Calculated properties

[r²SCAN] Ta3W2SiB2 (I4cm, No. 108), (103) slab: surface energy σ = 3.38 J m⁻²
[r²SCAN] Ta3Re3Co2B (P-62m, No. 189), (10-11) slab: surface energy σ = 3.34 J m⁻²